First-principles data

| crystal | system | theory | remark | nuclear quadrupole interaction constant C_Q(¹¹⁵In) [MHz] | EFG tensor asymmetry |
|---|---|---|---|---|---|
| amorphous InGaZnO4 generated with a cooling rate of 3 K/ps | In atom (neighbours O at 2.16, 2.23, 2.26, 2.27 and 2.29 Å; H at 1.80 Å; nearest metal Ga at 3.17 Å; 1.8 Å from the defect) at an O vacancy holding one H (charge -1; as H on metal; the missing O was bonded to 3 In; nearest metals In at 1.6 Å, In at 2.1 Å, In at 2.2 Å, Ga at 2.9 Å and Ga at 3.5 Å) | DFT (r2SCAN) | such values missed their lab check, which had only other elements; a learned potential made the glass; metals trap two of the electrons, and in HSE06 such forms are almost never as stable as charge +1; the sign means little, as η is near 1 | -169 | 0.97 |